{"compound": "MnFe3Al2", "space_group": "Cmmm", "method": "DFT (PBEsol)", "computed band-gap energy [eV]": 0.0}